{"compound": "clean Si(001)-(2×1) surface", "system": "band of the Ge-B stretch of BH2 bonded to two Ge (mixed with the skeletal bend at Ge bonded to B, Ge and two Si; the lower in wavenumber of 2 such; one mode per cell) at the reacting site after the step BH3(g) → BH2* + H* (at the two atoms of one dimer (bare Ge and bare Ge)), supercell cross-section 2.4 nm²", "method": "GGA-PBEsol", "remark": "the product may have lower forms", "mean bond distance of the stretching bonds [angstrom]": 2.168}
{"compound": "amorphous SiO2 with 4.1 OH per nm²", "system": "band of the Si-O stretch of OH bonded to Si (mixed with the motion of the slab's own bonds; the higher in wavenumber of 2 such; one mode per cell) at the reacting site before the step O-H* + SiHCl3 → O-SiHCl2* + HCl, 1.5 nm² cell", "method": "rev-vdW-DF2", "remark": "one small patch, and a learned potential made the glass", "mean bond distance of the stretching bonds [angstrom]": 1.634}